Simulation summary

We ran r2SCAN on the neutral V_Mo defect (next to 4 Ta and 4 W) in Ta3W2Mo4 (#164) (36-atom supercell, elemental reference states) and found that its ΔEf is 3.84 eV.
When a (11-20)-oriented surface of V3Ru4Zn (#166) (d_slab = 4.2 Å) is calculated with WC, the theoretical band gap is 0.00 eV.
When MgZn3Si4N8 (#5) is calculated with HSE06, the energy of mixing ΔE_mix (reference states: ZnSiN2 and MgSiN2, both in space group I-42d) is -1.865 meV atom⁻¹.
We ran LDA on the (11-20) surface of Ga4BP4Sb (R3m) (5.7 Å film) (remark: doubtful: it includes the strain energy of another functional's geometry) and found that its surface energy per unit area is 0.63 J/m².
We ran optB88-vdW on the (10-10) surface of RuIr3 (P63/mmc) (9.4 Å film) and found that its theoretical band gap is 0.00 eV.
When BaAl2Ga2O7 (P63/m) is calculated with r2SCAN-L, the average volume per atom is 12.3 A^3/atom.
We ran rev-vdW-DF2 on a (110)-oriented surface of VCrRuGa (#216) (d_slab = 8.4 Å) (remark: doubtful) and found that its magnetic moment is 0.53 Bohr magnetons per atom.
We ran r2SCAN on the Ge_Ga defect in La2Cu2Ga (#127) (1/6 substitution) and found that its DOS within ~0.4 eV of EF is 0.644 states/eV per atom.